formula & theory & remark & result \\
\hline
adsorbed CH3Cl on Si-terminated tetragonal WSi2(112) & detailed balance with unit sticking on r²SCAN+rVV10//rev-vdW-DF2 & the same calculation in rev-vdW-DF2 missed its lab check on binding energies & log10 of the desorption rate constant in s⁻¹ (200 °C) 10.5; log10 of the desorption rate constant in s⁻¹ (300 °C) 11.1; log10 of the desorption rate constant in s⁻¹ (400 °C) 11.4 \\
dipolar dissociation (DD) channel e⁻ + CCl2BrI → I⁻ + [CCl2Br]⁺ + e⁻ (gas phase) & ωB97M-V//ωB97X-D3(BJ) & not checked against measurements & thermochemical threshold energy at 0 K 6.55 eV \\